DFT results

[TASK] Br5 Cs2 Nb1 S1 (space group I4mm, No. 107), neutral Br-on-S antisite, 36 atoms/cell: total spin magnetic moment of the cell = 1 μ_B, largest local magnetic moment (spin contribution) = 0.863 μ_B
[PBEsol] CaAl2As2 (space group R-3m), neutral As-on-Al antisite, 65-atom cell: calculated E_LUMO − E_HOMO = 0.189 eV